Simulation summary

HF/fluorinated rutile-TiO2(110) (F_t 5.2 nm⁻², F_br 5.2 nm⁻²), coverage 0.87 per nm², intact | r2SCAN+rVV10 (remark: the surface is metastable, as it has a lower form) | adsorbate charge state from Bader charge analysis (net charge, electron gain negative) -0.01 e | vacuum level shift upon adsorption 0.19 eV
tetragonal copper dialuminide (No. 140), Ni diffusion by exchange with a vacancy, on Al's site, paired with a vacancy of Al, rich limits set by the pure elements or spontaneous vacancies, ignoring other compounds | RPBE on r2SCAN geometries (remark: the same calculation in r2SCAN missed its lab check; diffusion in real samples may be far faster) | activation energy of diffusion with equilibrium vacancies, Cu-rich 1.64 eV | activation energy of diffusion with equilibrium vacancies, Al-rich 1.87 eV